* La2Ir3PtP4 in P-4m2: DFT-r2SCAN N(EF) with SOC 0.41 per eV per atom, cohesion energy calculated with SO coupling 5.67 eV/atom
* CoIrAsO6 in P-31c: r2SCAN+U N(EF) with SOC 0.12 per eV per atom
* Sc8CoPt2 in C2/m: DFT-r2SCAN N(EF) with SOC 0.80 per eV per atom, cohesion energy calculated with SO coupling 4.90 eV/atom
* NiPd12Bi3 in P4/mmm: DFT-r2SCAN N(EF) with SOC 0.47 per eV per atom
* VTeSe in P-1: r2SCAN+rVV10 N(EF) with SOC 0.34 per eV per atom
* Ca5InSn4 in P4/mmm: DFT-r2SCAN N(EF) with SOC 0.36 per eV per atom
* La2NiIr4P3 in P-4m2: DFT-r2SCAN N(EF) with SOC 0.32 per eV per atom, cohesion energy calculated with SO coupling 5.77 eV/atom
* CsKReS4 in P21/m: r2SCAN+rVV10 N(EF) with SOC 0.43 per eV per atom
* TiV4W2 in P1: DFT-r2SCAN N(EF) with SOC 1.05 per eV per atom, cohesion energy calculated with SO coupling 5.50 eV/atom
* TaMn5Al4 in P4/mmm: DFT-r2SCAN N(EF) with SOC 0.39 per eV per atom, cohesion energy calculated with SO coupling 4.05 eV/atom
* Y2FeAuC in P4/mmm: DFT-r2SCAN N(EF) with SOC 0.35 per eV per atom
* Y2PtSb in Amm2: r2SCAN+rVV10 N(EF) with SOC 0.38 per eV per atom